{"compound": "Co(001)", "space_group": "#225", "system": "t_film = 8.7 Å", "method": "revPBE", "D(E) averaged from about 0.2 eV below to about 0.2 eV above EF [states/eV per atom]": 1.121, "degree of spin polarisation around EF [%]": -75.39, "max. atomic spin moment ms [μ_B]": 1.855}
{"compound": "γ-TiCu", "space_group": "#129", "method": "LDA", "D(E) averaged from about 0.2 eV below to about 0.2 eV above EF [states/eV per atom]": 0.620, "mean carrier speed at the Fermi energy [10⁵ m/s]": 3.839}
{"compound": "ScAgGe", "system": "(10-10) surface slab, slab thickness of about 8 Å, indexed in the ordered cell, Ag atoms nearest the surface replaced with Au", "method": "r²SCAN+rVV10", "D(E) averaged from about 0.2 eV below to about 0.2 eV above EF [states/eV per atom]": 0.470}
{"compound": "MnP-type NiSi(100)", "system": "t_film = 7.8 Å", "method": "revPBE", "D(E) averaged from about 0.2 eV below to about 0.2 eV above EF [states/eV per atom]": 0.558}
{"compound": "NbWSi4", "space_group": "C2/m", "system": "(100) surface, 16.1 Å film", "method": "GGA-PBE", "D(E) averaged from about 0.2 eV below to about 0.2 eV above EF [states/eV per atom]": 0.464}
{"compound": "Au2AgSn", "space_group": "P-6m2", "system": "(11-20) surface, 4.2 Å film", "method": "GGA-PBEsol", "D(E) averaged from about 0.2 eV below to about 0.2 eV above EF [states/eV per atom]": 0.439}
{"compound": "AgBiOTe", "space_group": "P4/nmm", "system": "(100) surface, 6.1 Å film", "method": "GGA-PBE", "remark": "doubtful", "D(E) averaged from about 0.2 eV below to about 0.2 eV above EF [states/eV per atom]": 0.102}
{"compound": "YP", "space_group": "#225", "method": "GGA-PBEsol", "D(E) averaged from about 0.2 eV below to about 0.2 eV above EF [states/eV per atom]": 0.114}
{"compound": "hcp Al(10-10)", "space_group": "#194", "system": "t_film = 12.3 Å", "method": "r²SCAN", "remark": "doubtful", "D(E) averaged from about 0.2 eV below to about 0.2 eV above EF [states/eV per atom]": 0.404}
{"compound": "Ti2SiTe6", "space_group": "#12", "method": "GGA-PBE", "D(E) averaged from about 0.2 eV below to about 0.2 eV above EF [states/eV per atom]": 0.478}
{"compound": "MnP-type PtGe(100)", "space_group": "#62", "system": "t_film = 11.5 Å", "method": "GGA-PBE", "D(E) averaged from about 0.2 eV below to about 0.2 eV above EF [states/eV per atom]": 0.329}
{"compound": "AuAgSn2(10-10)", "space_group": "#164", "system": "t_film = 7.4 Å", "method": "LDA", "D(E) averaged from about 0.2 eV below to about 0.2 eV above EF [states/eV per atom]": 0.560}
{"compound": "Pd2PtCo3O6", "system": "(100) surface slab, slab thickness of about 13 Å, indexed in the ordered cell, O atoms nearest the surface replaced with Se", "method": "GGA-PBE", "D(E) averaged from about 0.2 eV below to about 0.2 eV above EF [states/eV per atom]": 0.386}
{"compound": "HfTiSi2", "system": "(010) surface slab, around 10 Å in thickness, indices relative to the ordered structure's axes", "method": "GGA-PBEsol", "D(E) averaged from about 0.2 eV below to about 0.2 eV above EF [states/eV per atom]": 0.698}
{"compound": "CuSe", "system": "(110) film, about 8 Å thick, with Te for the outermost Se", "method": "LDA", "D(E) averaged from about 0.2 eV below to about 0.2 eV above EF [states/eV per atom]": 0.898}
{"compound": "CoB(001)", "space_group": "#62", "system": "t_film = 3.9 Å", "method": "LDA", "D(E) averaged from about 0.2 eV below to about 0.2 eV above EF [states/eV per atom]": 1.190}
{"compound": "Ga2AsSb", "space_group": "#156", "method": "LDA", "D(E) averaged from about 0.2 eV below to about 0.2 eV above EF [states/eV per atom]": 0.038}
{"compound": "Ti2AgIn", "space_group": "#99", "method": "AM05", "D(E) averaged from about 0.2 eV below to about 0.2 eV above EF [states/eV per atom]": 0.999, "mean carrier speed at the Fermi energy [10⁵ m/s]": 2.566}
{"compound": "VN", "space_group": "#186", "method": "GGA-PBEsol", "D(E) averaged from about 0.2 eV below to about 0.2 eV above EF [states/eV per atom]": 0.459, "mean carrier speed at the Fermi energy [10⁵ m/s]": 2.270}
{"compound": "NbW", "space_group": "Cmme", "system": "(010) surface, 6.9 Å film", "method": "GGA-PBE", "D(E) averaged from about 0.2 eV below to about 0.2 eV above EF [states/eV per atom]": 0.998}
{"compound": "TlPb", "space_group": "#166", "method": "GGA-PBEsol", "D(E) averaged from about 0.2 eV below to about 0.2 eV above EF [states/eV per atom]": 0.438, "mean carrier speed at the Fermi energy [10⁵ m/s]": 11.80}
{"compound": "Si3C(11-20)", "space_group": "#160", "system": "t_film = 5.1 Å", "method": "GGA-PBE", "D(E) averaged from about 0.2 eV below to about 0.2 eV above EF [states/eV per atom]": 0.384}
{"compound": "Cr2SeTe", "space_group": "#99", "system": "nanosheet, number of layers: 3", "method": "rev-vdW-DF2", "remark": "doubtful", "D(E) averaged from about 0.2 eV below to about 0.2 eV above EF [states/eV per atom]": 0.840, "degree of spin polarisation around EF [%]": 29.38}
{"compound": "TiS", "system": "(11-20) surface slab, roughly 8 Å in thickness, outermost S sites occupied by O", "method": "GGA-PBE", "remark": "doubtful", "D(E) averaged from about 0.2 eV below to about 0.2 eV above EF [states/eV per atom]": 0.479}
{"compound": "ZrV2N3", "space_group": "P-3m1", "system": "(10-10) surface, 5.2 Å film", "method": "GGA-PBEsol", "D(E) averaged from about 0.2 eV below to about 0.2 eV above EF [states/eV per atom]": 0.489}
{"compound": "B19 MoIr(001)", "space_group": "#51", "system": "t_film = 14.4 Å", "method": "GGA-PBEsol", "D(E) averaged from about 0.2 eV below to about 0.2 eV above EF [states/eV per atom]": 0.835}
{"compound": "CsCl-type CeTe(110)", "system": "t_film = 10.6 Å", "method": "r²SCAN+D3(BJ)", "D(E) averaged from about 0.2 eV below to about 0.2 eV above EF [states/eV per atom]": 1.143, "degree of spin polarisation around EF [%]": 79.53, "max. atomic spin moment ms [μ_B]": 1.447}
{"compound": "TaNbC2(110)", "space_group": "#123", "system": "t_film = 6.7 Å", "method": "GGA-PBE", "remark": "doubtful", "D(E) averaged from about 0.2 eV below to about 0.2 eV above EF [states/eV per atom]": 0.406}
{"compound": "ZrRuSi2", "space_group": "Pmc21", "system": "(010) surface, 21.2 Å film", "method": "GGA-PBEsol", "D(E) averaged from about 0.2 eV below to about 0.2 eV above EF [states/eV per atom]": 0.598}
{"compound": "GeTe", "system": "(100) surface slab, roughly 12 Å in thickness, outermost Ge sites occupied by Cd", "method": "rev-vdW-DF2", "D(E) averaged from about 0.2 eV below to about 0.2 eV above EF [states/eV per atom]": 0.269}
{"compound": "hcp Ru(10-10)", "system": "t_film = 9.3 Å", "method": "r²SCAN", "D(E) averaged from about 0.2 eV below to about 0.2 eV above EF [states/eV per atom]": 1.250}
{"compound": "VMoC", "space_group": "I-4m2", "system": "(100) surface, 4.2 Å film", "method": "r²SCAN", "D(E) averaged from about 0.2 eV below to about 0.2 eV above EF [states/eV per atom]": 0.666}